Calculated properties

With r²SCAN, we obtain for the Ba–Ba complex (Ba_Hf–Ba_Hf) in monoclinic hafnium oxide (0 charge state, on the oxygen site with 3 hafnium neighbors between 2.04 and 2.14 Å) an average partial charge from Bader analysis of 2 oxygen atoms 2.1 Å away from the defect center of -0.75 e, an average partial charge from Bader analysis of 2 oxygen atoms 2.7 Å away from the defect center of -1.29 e, an average partial charge from Bader analysis of 2 oxygen atoms 3.3 Å away from the defect center of -0.69 e, an average partial charge from Bader analysis of 2 hafnium atoms 3.7 Å away from the defect center of 2.59 e, an average partial charge from Bader analysis of 2 oxygen atoms 3.7 Å away from the defect center of -1.33 e and an average partial charge from Bader analysis of 2 hafnium atoms 4.0 Å away from the defect center of 2.65 e.